Computed values

Formula  System  Method  Interatomic distance of the newly created Si-O bond in the reaction product [Å]  Interatomic distance of the newly created H-O bond in the reaction product [Å]
hydroxylated (101) surface of α-cristobalite SiO2, 4.9 OH nm⁻², all single silanols  reaction O-SiH3* + H2O2 → O-SiH2(OH)* + H2O (oxidant's insertion; following O-H* + SiH3(NiPr2) → O-SiH3* + HNiPr2; the grafted Si is bonded to one O of the surface), slab model with a 1.63 nm² lateral cell  r2SCAN+rVV10  1.64  0.97